Q: What does r2SCAN+rVV10 give for TiTaRu₂ in #10?
A: The heat of formation is -0.20 eV/atom.

Q: What does PBEsol give for Sc2InAl2N5 in Immm?
A: The me* is 0.65 m_0.